## Co3Fe2Mn (space group P2/m)
DFT-PBEsol results
mean bond length between the Co site and its 12 nearest neighbours: 2.430 Å

## CoRu2 (space group C2/c)
DFT-r2SCAN results
mean bond length between the Co site and its 12 nearest neighbours: 2.611 Å